{"formula": "polar o-ZrO₂ with 3.12% of the cations replaced by Zn and 1.56% of the O sites left vacant as compensation", "case": "(111) film at +2% biaxial strain, one quasi-random Zr31ZnO63 cell, single domain, axis 1 the long one and 3 along the polarization as counted from fluorite", "xc": "DFT-LDA", "remark": "not checked against measurements", "stiffness coefficient C11 [GPa]": 303, "stiffness coefficient C22 [GPa]": 365, "stiffness coefficient C33 [GPa]": 368, "stiffness coefficient C23 [GPa]": 122, "stiffness coefficient C13 [GPa]": 95, "stiffness coefficient C12 [GPa]": 120}
{"formula": "hydroxylated monoclinic ZrO2(-111), with 4.5 bridging OH per nm²", "case": "reaction [C6H5N]H* + Ru(EtCp)2 → [C6H5N]Ru(EtCp)* + EtCpH (Ru(EtCp)2 = bis(ethylcyclopentadienyl)ruthenium) at a full inhibitor layer of aniline (bound by aniline + OH* → C6H6N* + H2O; 2.3 per nm²), less one molecule per cell,, 1.33 nm² cell, gas at 10 Pa", "xc": "transition-state theory on optB88-vdW//r2SCAN+rVV10", "remark": "not checked against measurements; with estimated vibrations", "lg(k/s⁻¹) for the reaction starting from the adsorbed state, 250 °C": -14.2}
{"formula": "TS2 for H₃PO₄-assisted Ge–Si hydrolysis of Ge(SiH₃)(OH)₂-SiH₃ (SiGe cluster model) in water", "case": "3 further explicit waters, etchant at 1 mol/L, direct path with no adduct; at this point: H transfer", "xc": "B3LYP-D4/C-PCM", "internuclear distance of the scissile Ge–Si bond to the leaving group [Å]": 6.388, "absolute value of the imaginary frequency [cm-1]": 107}
{"formula": "diamond cubic Si", "sg": "Fd-3m", "case": "Sn on Si's site next to interstitial H, net spin 0 μB at charge +1 and 1 μB at charge 0, in a metastable form at charge 0", "xc": "HSE06 hybrid DFT", "remark": "one charge is never the lowest (negative U)", "generalised configuration coordinate offset ΔQ between the +1 and 0 charge states [amu^½ Å]": 2.39, "max. atomic displacement, +1/0 [Å]": 0.44}
{"formula": "hafnon (hafnium silicate)", "case": "As at the Hf position (As_{Hf})", "xc": "DD-RSH-CAM", "remark": "this method missed its lab check", "most positive stable charge [e]": 1, "lower end of the stable charge-state range [e]": -3}
{"formula": "isolated neutral Ca–Ti atom pair", "case": "lowest electronic state found, spin-unrestricted", "xc": "scalar-relativistic LDA", "remark": "unlike r2SCAN's", "net number of unpaired electrons at 0.35 Å": 0.00, "net number of unpaired electrons at 0.9 Å": 2}
{"formula": "gas-phase dissociative ionization e⁻ + TeEtF → TeEt + F⁺ + 2 e⁻", "xc": "PBE0-D3(BJ)//ωB97X-D3(BJ)", "remark": "not checked against measurements", "reaction threshold energy from thermochemistry at 0 K [eV]": 20.90}
{"formula": "La-doped layered hexagonal Ga₀.₇₅Sc₀.₂₅N (8.33% of cation sites, layers held flat)", "case": "stress-free, one quasi-random Ga32Sc12La4N48 cell", "xc": "r2SCAN meta-GGA", "remark": "not checked against measurements", "ΔE relative to wurtzite [meV per formula unit]": 263.7}
{"formula": "low-density amorphous InGaZnO₄ (4.75 g/cm³)", "case": "O atom (bonded to 1 In, 1 Ga and 2 Zn at 1.92 to 2.14 Å), defect-free, quenched sample 7", "xc": "r2SCAN meta-GGA", "remark": "such values missed their lab check; a learned potential made the glass", "electric quadrupole coupling constant C_Q of the O-17 nucleus [MHz]": -2.17, "η (EFG)": 0.67}
{"formula": "amorphous Ta2O5 with 4.7 OH per nm²", "case": "reaction [C5H13O2Si]* + Ru(tmm)(CO)3 → [C5H13O2Si]Ru(tmm)(CO)2* + CO (Ru(tmm)(CO)3 = tricarbonyl(trimethylenemethane)ruthenium) at a full inhibitor layer of trimethoxy(propyl)silane (bound by Si(nPr)(OMe)3 + H* → SiC5H13O2* + CH4O; 1.6 per nm²), 1.27 nm² cell", "xc": "HSE06-D3(BJ)//r2SCAN+rVV10", "remark": "not checked against measurements; one patch of a glass that a learned potential made; the slab has a lower form", "final-state energy with products adsorbed, relative to reactants at infinite separation [eV]": 0.90, "energy of the separated products relative to the separated reactants [eV]": 1.08}
{"formula": "reaction cyclo[CCHCHCHCH]* → cyclo[CCCHCHCH]* + H* on Si-terminated ZrSi2(021) (axes c < a < b)", "xc": "harmonic transition-state theory on rev-vdW-DF2", "remark": "this method missed its lab check on barriers", "log10 of the rate constant of the forward reaction in s⁻¹ at 200 °C": 6.5, "log10 of the rate constant of the forward reaction in s⁻¹ at 300 °C": 7.7, "log10 of the rate constant of the forward reaction in s⁻¹ at 400 °C": 8.6, "log10 of the site-normalized backward rate constant in s⁻¹ at unit coverages, 300 °C": 3.3}
{"formula": "gas-phase reaction Ir(CH2CHCH2)(CO)3 → Ir(CO)3 + CH2CHCH2", "xc": "a collision-limit estimate on ωB97M-V//PBE0-D3(BJ) with Lindemann falloff", "remark": "not checked against measurements", "log10(k_max / s⁻¹) at 300 °C in 100 Pa N₂, with k_max an upper bound on the rate constant": -4.8}